Calculated properties

When HgPbO₃ (#155) (+1% (0001) biaxial strain) is calculated with LAK, the calculated VBM–CBM gap is 0.00 eV.